crystal  symmetry  system  functional  remark  result
ordered PtGe0.125Si0.875  Pm, #6  -  PET-MAD-S 1.6 (machine-learned potential)  -  average volume per atom 15 Å³ per atom
ordered SiSe1.5S0.5  C2, #5  -  PBE+D3  -  calculated band gap 2.3 eV
YGa2N3  P3m1  Mn substituting for Ga (site 2 of 2), 1 in 8  r²SCAN+rVV10  -  net spin magnetisation per cell 4 μB; largest atomic spin magnetic moment 3.254 μB
Ti2HfSi3C6  P31m, #157  carbon-site boron (next to 3 Si and 1 Ti), dopant: B, 5.56%  r²SCAN  -  net spin magnetisation per cell 0.999 μB; largest atomic spin magnetic moment 0.267 μB
SnGeF4  P21  -  rVV10  -  average interlayer distance d 8.041 Å
GeSiN2O  Cm, #8  (010) facet, film 9.0 angstroms in thickness  RPBE  doubtful: it includes the strain energy of another functional's geometry  surface energy per unit area 1.7 J/m²
InGaS2  R3m  sheet, 4 layers  PBE+D3(BJ)  doubtful  VBM depth below vacuum 6.3 eV
TiZrHfGeO8  I-4, #82  -  MACE-MPA-0 (machine-learned potential)  -  C44 38.12 GPa; maximum zone-centre phonon frequency ω_max of the modelled cell 731.7 cm^-1; Voigt-Reuss-Hill Poisson ratio ν_VRH 0.425; longitudinal wave velocity of the polycrystalline aggregate 6.029 km s⁻¹; transverse elastic wave velocity in the polycrystal 2.175 km s⁻¹; θD from elastic constants 331.8 K